Simulation summary

Calculations on the cleavage of the Si-N bond in Si(OH)3-NH2 (a Si3N4 model cluster) by aqueous F⁻ (explicit solvation by 2 further H2O, 1 mol dm⁻³ etchant, by an associative mechanism) with r2SCAN-D4/SMD//B3LYP-D4 (remark: this method missed its lab check; ωB97M-V's Si-N barriers are far below those from measured etch rates) yield a free energy of activation ΔG_act (25 °C, max. rise from reactants or any prior minimum) of 35.4 kJ mol⁻¹ and a log₁₀(k_TST/s⁻¹) per bond (25 °C, [etchant] = 1 M) of 6.6.
Calculations on monoclinic (P21/c) ZrO2 with Ba on 6.25% of the cation sites and Mo on 6.25% of the cation sites (stress-free, one quasi-random Zr28Ba2Mo2O64 cell) with DFT (LDA) (remark: not checked against measurements) yield a calculated VBM–CBM gap (counting any defect levels) of 1.7 eV.
Calculations on a Ga atom (bonded to 4 O; 3.45 Å from the defect) at an O vacancy holding one H (charge -1; as H on metal; the missing O was bonded to 2 In and 1 Zn; nearest metals In at 1.7 Å, In at 2.1 Å, Zn at 2.1 Å, In at 3.4 Å and In at 3.5 Å) in amorphous multicomponent oxide with In, Ga and Zn cations in a mole ratio of 4:2:3 with DFT (r2SCAN) (remark: such values missed their lab check; a learned potential made the glass; metals trap two of the electrons, and in HSE06 such forms are almost never as stable as charge +1) yield a ⁷¹Ga C_Q of -9.6 MHz and an electric field gradient asymmetry parameter of 0.44.
With r2SCAN+rVV10, we obtain for HF-dosed m-ZrO2(-111), initially clean, at an uptake of 0.8 HF nm⁻² (surface area of 1.33 nm² per cell) an avg. Bader partial charge, added F on 1 Zr of -0.78 e and a mean F-Zr bond length for added F bonded to 1 Zr of 2.060 Å.
With DD-RSH-CAM, we obtain for an interstitial W atom in h-BN (remark: a lower state may be missing; this method missed its lab check) a highest stable charge state of 3 e and a lowest stable charge state of -1 e.
With r2SCAN with a full core hole, we obtain for an O atom (neighbours Zn at 1.95 Å (which has 4 O), Zn at 2.00 Å (5 O), In at 2.08 Å (5 O), Zn at 2.39 Å (5 O)) in amorphous multicomponent oxide with In, Ga and Zn cations in a mole ratio of 3:1:2 (quenched sample no. 1, free of defects, convolved with a 1 eV broadening function, energies calibrated on the observed peak of ZnO) (remark: not checked against measurements; a learned potential made the glass) a cross section at the 1st of 3 maxima in the O K-edge NEXAFS spectrum of 0.83 Mb, an O K-edge XANES peak height (absolute cross section, 2nd of 3 peaks) of 0.80 Mb and a photoabsorption cross-section σ at the 3rd of 3 O K-edge peaks of 0.60 Mb.
Calculations on an In atom (neighbours O at 2.03, 2.11, 2.12, 2.28 and 2.32 Å; nearest metal Ga at 2.98 Å; 2.58 Å from the defect) at an O vacancy (charge +2; the missing O was bonded to 2 In and 2 Zn; nearest metals In at 2.0 Å, Zn at 2.5 Å, In at 2.6 Å, Zn at 3.1 Å and Zn at 3.3 Å) in low-density non-crystalline InGaZnO4 (mass density 5.53 g/cm³) with LAK ΔSCF on r2SCAN geometries (remark: not checked against measurements; a learned potential made the glass; includes a lasting rearrangement of the glass; without the cell's charged background, about 0.2 eV higher per unit of positive charge) yield an In 3d chemical shift in binding energy, referenced to the average of all In sites in the defect-free film of 0.63 eV.
With CCSD(T)//ωB97X-D3(BJ), we obtain for the gas-phase dissociation W(O)H → WO + H (remark: not checked against measurements; some of this molecule's thresholds have a large triples correction; a ground state's spin is unsure) a ΔE_diss(0 K) of 2.58 eV.
Calculations on wurtzite AlN with B on 16.7% of the cation sites ((0001) film at -1% biaxial strain, one quasi-random Al40B8N48 cell, single domain) with DFT (LDA) (remark: not checked against measurements) yield a C11 of 453 GPa, a C12 of 169 GPa, a C13 of 125 GPa, a C33 of 423 GPa and a C44 of 124 GPa.
Calculations on the gas-phase dissociation BBr3(OMe2)⁺ → BBr3 + Me2O⁺ with ωB97M-V//ωB97X-D3(BJ) (remark: not checked against measurements) yield an energy of dissociation at 0 K of 1.32 eV.
Calculations on an interstitial Ir atom in α-quartz SiO2 [P3_221] (total magnetic moment 1 μB for q = +2 and 2 μB for q = +1, metastable configuration at q = +1) with DD-r2SCAN yield a configuration coordinate displacement ΔQ for the +2/+1 transition of 5.88 amu^½ Å and a peak atomic displacement for the +2/+1 charge-state pair of 0.52 Å.
With rev-vdW-DF2//r2SCAN+rVV10, we obtain for the reaction SiHCl3(g) → SiHCl2* + Cl* (dissociative adsorption) at two neighbouring atoms of a step's edge (bare Si and bare Si) on H-precovered 4H-SiC(000-1) surface with bilayer steps, bare only where the reaction needs open sites (A = 2.62 nm² per surface cell) (remark: not checked against measurements; a structure isn't fully relaxed; its electronic state is in doubt) a ΔE_ads before reaction (negative if bound) of -0.40 eV and a reaction energy with the separated reactants as the zero of energy, to the product of -3.13 eV.
Calculations on the elementary step AlHBr2* + * → AlHBr* + Br* on W(110) with harmonic transition-state theory on rev-vdW-DF2 (remark: this method missed its lab check on barriers; the saddle is mainly another motion than the bond's breaking) yield a log10 of the forward rate coefficient in s⁻¹ at 200 °C of 11.7, a log10 of the forward rate coefficient in s⁻¹ at 300 °C of 11.8, a log10 of the forward rate coefficient in s⁻¹ at 400 °C of 11.8, a log₁₀(k_−1/s⁻¹), reverse step, per site with θ = 1 for each reacting adsorbate, T = 300 °C of 6.3 and a common logarithm of the reaction probability per molecule striking the surface from the gas at 300 °C of 0.0.
With ωB97X-D3(BJ), we obtain for gaseous Si(SH)3⁻ (singlet, anion of: tris(sulfanyl)silicon) a Hirshfeld charge of the silicon atom of -0.13 e, a least positive Hirshfeld charge on one sulfanyl ligand of -0.29 e and a most positive Hirshfeld charge on one sulfanyl ligand of -0.28 e.
Calculations on an adlayer of tmeda on Al/Ni-terminated NiAl(110) (0.94 nm² cell, tmeda: tetramethylethylenediamine) with optB88-vdW//rev-vdW-DF2 (remark: not checked against measurements) yield an average binding energy per adsorbate at 1.1 per nm², with negative meaning bound of -1.57 eV and an average binding energy per adsorbate at 2.1 per nm², with negative meaning bound of -1.32 eV.
Calculations on Ti(CH3)Cp adsorbed on N/Ti-terminated TiN(100) with r2SCAN+rVV10//rev-vdW-DF2 (remark: the same calculation in rev-vdW-DF2 missed its lab check) yield an energy of formation from Ti(s), CH4(g) and H2(g) of 5.08 eV.
With r2SCAN+rVV10, we obtain for the reaction AsH3 → AsH2* + H* (with the H going to the surface's O) on OH-terminated amorphous Al2O3 (7.2 OH nm⁻²) (A = 1.11 nm² per cell) (remark: one patch of a glass that a learned potential made; the slab has a lower form) a transition-state Bader charge of the reacting Al atom of 2.57 e, a transition-state Bader charge of the reacting O atom of -1.57 e, a transition-state Bader charge of the reacting As atom of 0.04 e and a transition-state Bader charge of the reacting H atom of 0.34 e.
Calculations on a Si atom (in Cl5Si2; bonded to 3 Cl and Si, and to O of the surface) of reacted Si2Cl6 (split into Cl5Si2 (on Hf and O) and Cl (on Hf)) on hydroxyl-covered monoclinic HfO2(-111) with OH densities of 2.3 nm⁻² (terminal) and 2.3 nm⁻² (bridging) (surface coverage 0.76 nm⁻²) with r2SCAN on r2SCAN+rVV10 geometries (remark: other products may be lower) yield a Q_Bader of Si (ground state) of 2.27 e, a Bader charge of Si with the core hole (hole charge included) of 1.39 e and an increase in the adsorbate's Bader electron population with the core hole (an overestimate of the charge transfer) of 0.32.
With r2SCAN on r2SCAN+rVV10 geometries, we obtain for a C atom (bonded to 3 H and C; one of 2 alike) of intact adsorbed AlMe2(OiPr) on Mo(110), with half a layer of O in threefold hollows (2×1) (coverage 0.89 per nm²) (remark: at best metastable, as a reacted form is lower) a Q_Bader of C (ground state) of 0.01 e, a Bader charge of C with the core hole (hole charge included) of -1.12 e, an increase in the adsorbate's Bader electron population with the core hole (an overestimate of the charge transfer) of 0.29 and a spread of initial-state C 1s binding-energy shifts over like sites (maximum minus minimum) of 0.07 eV.
Calculations on NiSi2 [Fm-3m] with DFT (r2SCAN) (remark: not checked against measurements) yield a ballistic conductance per cross-sectional area of the bulk crystal for [011] transport at 300 K of 0.551 ×10¹⁵ S/m².
Calculations on NH2(ads) on tetragonal MoSi2(112), Si termination (in-plane cell area 1.24 nm²) with r2SCAN+rVV10//rev-vdW-DF2 (remark: not checked against measurements; the surface itself rearranges; at best metastable in rev-vdW-DF2) yield an average formation energy per adsorbate at a coverage of 16.9 nm⁻², relative to gas-phase NH3 and H2 of -0.15 eV and an average formation energy per adsorbate at a coverage of 17.7 nm⁻², relative to gas-phase NH3 and H2 of -0.04 eV.
Calculations on Pt incorporated on the Si sublattice in β-Si3N4 [P6_3/m] (most stable geometry for each charge state) with DFT (r2SCAN) (remark: not checked against measurements) yield a ΔV_rel (q = -1, E_F = E_V) of 8.3 Å^3 and a relaxation volume for q = -1, E_F at the CBM of 6.0 Å^3.
With LAK on r2SCAN geometries, we obtain for a Zn atom (with a share of the trapped electrons; neighbours O at 1.98, 2.04 and 2.05 Å; nearest metal Ga at 2.38 Å; 3.55 Å from the defect) at interstitial H (charge -1; as a hydroxyl; nearest metals Zn at 2.4 Å, Ga at 2.5 Å, Zn at 2.5 Å, Zn at 2.5 Å and Ga at 3.0 Å) in amorphous GaZnO_x (Ga/Zn = 1/2) (remark: such values missed their lab check; a learned potential made the glass; metals trap two of the electrons, and in HSE06 such forms are almost never as stable as charge +1) a QCC C_Q for Zn-67 of -23.3 MHz and an electric field gradient asymmetry parameter of 0.63.
With DFT (r2SCAN), we obtain for an O atom (bonded to 4 In; 3.28 Å from the defect) at interstitial H (charge -1; as a hydroxyl; nearest metals In at 2.7 Å, In at 2.7 Å, In at 2.9 Å, In at 3.1 Å and Zn at 3.1 Å) in amorphous InZnO_x (In/Zn = 1/1) (remark: not checked against measurements; a learned potential made the glass; it may ionize in a larger cell; metals trap two of the electrons, and in HSE06 such forms are almost never as stable as charge +1; includes a lasting rearrangement of the glass; without the cell's charged background, about 0.2 eV higher per unit of positive charge; with the core hole its sign may differ) an O 1s binding energy shift without final-state effects, relative to the O average in the defect-free film of 0.05 eV and an O 1s BE shift (initial state only, same atom, defective minus pristine) of -0.12 eV.
Calculations on adsorbed Ir cluster of size n = 2 on Ir(111) (without surface reaction) with DFT-PBEsol (remark: the same calculation in r2SCAN+rVV10 missed its lab check) yield an energy of the heaped or upright form less the flat-lying form of 2.42 eV.
Calculations on Y-substituted polar orthorhombic ZrO2 with Y on 6.25% of cation sites and 1.56% of the O sites vacant to compensate it ((001) film with ε_xx = ε_yy = -2% in the film plane, one quasirandom Zr30Y2O63 supercell, monodomain, index 1 for the long axis, index 3 for the polarization direction relative to fluorite) with DFT-PBEsol (remark: not checked against measurements; functionals disagree widely) yield a piezoelectric coefficient e33 of -0.82 C m⁻².
With PW6B95-D3(BJ)//ωB97X-D3(BJ), we obtain for the reactant complex of the gas-phase ligand exchange Pt(MeCp)(CH3)3 + AlCl3 → Pt(CH3)3Cl + Al(MeCp)Cl2 (singlet) (remark: not checked against measurements) an enthalpy change from the free reactants at 298 K of -74.8 kJ mol⁻¹.
Calculations on the gas-phase reaction InH2(SMe) → InH + MeSH with ωB97M-V//PBE0-D3(BJ) in PySCF (remark: not checked against measurements) yield a molar enthalpy of reaction, Δ_rH_m, at 298 K of 87.2 kJ mol⁻¹.
Calculations on the EI fragmentation AlH3(AsH3) + e⁻ → [AsH3]⁺ + AlH3 + 2e⁻ (gas phase) with r2SCAN-D4//ωB97X-D3(BJ) (remark: not checked against measurements) yield a thermodynamic energy threshold E_thr at 0 K of 10.22 eV.
With binary-encounter-Bethe (BEB) theory on Hartree-Fock orbitals with an ωB97M-V threshold, we obtain for gaseous ClO (name: chlorine monoxide) (remark: not checked against measurements) a total ionisation cross section σ_ion for 100 eV electrons of 4.17 Å², a total ionisation cross section σ_ion for 200 eV electrons of 3.47 Å², a total ionisation cross section σ_ion for 500 eV electrons of 2.11 Å² and a total ionisation cross section σ_ion for 1000 eV electrons of 1.29 Å².
Calculations on an O atom (bonded to 3 Si at 1.81 to 1.85 Å; 4.5 Å from the defect's centre; 0.5 Å into the amorphous SiO2 from the interface) at an O vacancy (charge +1; spin moment 1 μB; 0.6 Å into the amorphous SiO2 from the interface) in a stack of SiO2 on 4H-SiC(11-20) with PBEsol ΔSCF on HSE06 geometries (remark: atoms' shifts narrowly missed their lab check; one small model of the interface; the mean of any spin-split line) yield a ΔE_B(O 1s) relative to the same atom in the defect-free system of 2.01 eV.
Calculations on the gas-phase dissociative electron attachment e⁻ + WCl5(NEtMe) → WCl4(NEtMe)⁻ + Cl with ωB97M-V//ωB97X-D3(BJ) (remark: not checked against measurements; far from the other functionals) yield a thermodynamic energy threshold E_thr at 0 K of -1.00 eV.